Calculations on VAlFe2 (space group F222) with MS-B86bl (remark: doubtful: it includes the strain energy of another functional's geometry) yield a mixing energy relative to VAl3 and VFe3 in the I4/mmm structure of -44.64 meV atom⁻¹.